{"compound": "SiCl3N(C(CH3)(NCH3))(CH3) adsorbate on the Ni-terminated δ-Ni2Si(100) slab (bulk lattice constants b < a < c)", "method": "optB88-vdW//rev-vdW-DF2", "remark": "the same calculation in rev-vdW-DF2 missed its lab check on binding energies; a lower, chelated state may have been missed; some starts fell apart, so it may be short-lived", "harmonic free energy of adsorption at 10 Pa (200 °C) [eV]": -0.04, "harmonic free energy of adsorption at 10 Pa (300 °C) [eV]": 0.27, "harmonic free energy of adsorption at 10 Pa (400 °C) [eV]": 0.58}
{"compound": "CH4 adsorbed on the Al-terminated Al3Ta(110) surface", "method": "optB88-vdW//rev-vdW-DF2", "remark": "the same calculation in rev-vdW-DF2 missed its lab check on binding energies", "harmonic free energy of adsorption at 10 Pa (200 °C) [eV]": 0.63, "harmonic free energy of adsorption at 10 Pa (300 °C) [eV]": 0.78, "harmonic free energy of adsorption at 10 Pa (400 °C) [eV]": 0.93}
{"compound": "CH3CH(CH3)NCH2 on Al/Co-terminated CoAl(110)", "method": "rev-vdW-DF2", "remark": "this method missed its lab check on binding energies", "harmonic free energy of adsorption at 10 Pa (200 °C) [eV]": -0.73, "harmonic free energy of adsorption at 10 Pa (300 °C) [eV]": -0.44, "harmonic free energy of adsorption at 10 Pa (400 °C) [eV]": -0.15}
{"compound": "SiCl2F2 on the Si-terminated (111) surface of C54-phase TiSi2", "method": "optB88-vdW//rev-vdW-DF2", "remark": "the same calculation in rev-vdW-DF2 missed its lab check on binding energies", "harmonic free energy of adsorption at 10 Pa (200 °C) [eV]": 0.79, "harmonic free energy of adsorption at 10 Pa (300 °C) [eV]": 1.03, "harmonic free energy of adsorption at 10 Pa (400 °C) [eV]": 1.26}